Computed values

With r2SCAN+U, we obtain for VRu2O5 in Cc, #9 a V/N of 10.6 Å^3/atom.
With HSE06, we obtain for Al2TeO6 in P-31m, #162 a magnetization M of 0.00 Bohr magnetons per atom.
As measured, CrB (Cmcm) has a formation enthalpy of -75.31 kJ/mol (298 K). With r²SCAN, we obtain for tetragonal CrB a formation enthalpy of -0.42 eV per atom.
With HSE06, we obtain for NaCrTe2 in P-3m1 a computed minimum direct energy gap of 1.46 eV.
Calculations on the (11-22) surface of TiCrSn4 in P6222 with r²SCAN yield a surface energy per unit area of 0.87 J/m².
Calculations on IrBi2Se5 in P21/m, #11 with r2SCAN+rVV10 yield a V/N of 25.6 Å^3/atom.
With vdW-DF-cx, we obtain for NbCuO3 in C2/m, #12 a magnetization M of 0.00 Bohr magnetons per atom.
Calculations on Fe2AlSn in P6mm with r²SCAN yield a computed VBM–CBM gap of 0.00 eV.
Calculations on VYI5 in C2/m, #12 with r2SCAN+U+rVV10 yield a computed minimum direct energy gap of 2.50 eV.
Calculations on YBe[BO3(OH)](OH) in P21/c with HSE06 yield a computed VBM–CBM gap of 6.61 eV.
With PBEsol+DMFT at 600 K with a fixed double counting, we obtain for Th2V3Tc in R-3m (double counting: fixed, kelvin: 600) a magnetic-ion share of the DMFT DOS at the gap edge where that share is smaller (0 if gapless or if a wide band sets the gap) of 0.00 %.
When Si3N4 (hexagonal) is measured, the cohesive energy is 5.93 eV per atom (atomization energy from thermochemical data at 298 K). When Si3N4 (β, P63/m) is measured, the density is 3200 kg/m³. Calculations on Si3N4 in Pnma, #62 with r²SCAN yield a volumetric mass density of 3.92 g/cm3, an energy relative to competing phases of 315 meV per atom and an atomisation energy per atom of 5.70 eV per atom.
Calculations on CaMgAsI in P-3m1 with HSE06 yield a magnetization M of 0.00 Bohr magnetons per atom.
Calculations on Co2IrB in Pnma with r²SCAN yield a V/N of 10.3 Å^3/atom.
With r²SCAN, we obtain for Co3Sn7 in Im-3m a bulk modulus B0 of 104 GPa.
Calculations on Cr2SiBi in P4/nmm, #129 with r2SCAN+rVV10 yield a volumetric mass density of 8.16 g/cm3, an energy relative to competing phases of 127 meV per atom, an atomisation energy per atom of 3.75 eV per atom and a total density of states (TDOS) at EF of 0.28 per eV per atom.